First-principles data

[SevenNet-0 (machine-learned potential)] Ca₂LaRuO₆ [C2/m]: shear modulus (Hill average) = 33.71 GPa, Young's modulus (Hill average) = 92.40 GPa, Poisson's ratio (Hill average) = 0.371, longitudinal speed of sound in a polycrystal = 5.807 km/s, transverse speed of sound in a polycrystal = 2.633 km/s, elastic Debye temperature = 364.9 K
[SevenNet-l3i5 (machine-learned potential)] PdCu₅Sn₂ [Pmm2]: shear modulus (Hill average) = 20.61 GPa, Young's modulus (Hill average) = 58.32 GPa, Poisson's ratio (Hill average) = 0.415, longitudinal speed of sound in a polycrystal = 3.907 km/s, transverse speed of sound in a polycrystal = 1.490 km/s, elastic Debye temperature = 205.0 K
[DFT (PBEsol)] rutile TiO₂ [P4₂/mnm]: shear modulus (Hill average) = 110.2 GPa, Young's modulus (Hill average) = 284.6 GPa, elastic constant C11 = 275.3 GPa, elastic constant C12 = 197.8 GPa, elastic constant C13 = 161.0 GPa [experiment: shear modulus = 111.5 GPa (polycrystal, 298 K, density 4250 kg/m3, read from graph), Young's modulus = 283 GPa (rutile, ceramic), C11 = 267.4 GPa (rutile, single crystal), C12 = 177.96 GPa (rutile, single crystal, 298 K), C13 = 149.57 GPa (rutile, single crystal, 298 K)]
[DFT (PBEsol)] Y₄P₃Bi [Pm3̄m]: shear modulus (Hill average) = 52.55 GPa, Young's modulus (Hill average) = 129.8 GPa, elastic constant C11 = 198.8 GPa, elastic constant C12 = 22.91 GPa, elastic constant C44 = 36.73 GPa, Poisson's ratio (Hill average) = 0.235